DFT results

interstitial H in loosely packed, low-density amorphous InGaZnO4 (5.24 g/cm³) by HISS (remark: a learned potential made the glass; leaves out levels buried in the valence band) -> standard deviation over sites of the filled Kohn-Sham level of H (charge -1) 0.25 eV